Calculated properties

formula, space group, case, method, result
monoclinic Al2B4PAs5, No. 8, "v_As^× (site 4 of 5), 36-atom cell, from the pure elements", DFT-PBEsol, defect formation energy 2.25 eV
tetragonal indium bismuth antimonide (In2BiSb), No. 99, -, OFR2, density of electronic states g(E) within roughly 0.4 eV on either side of the Fermi level 0.336 states/eV per atom; mixing energy relative to InBi and InSb in the P4/nmm structure 0.615 meV per atom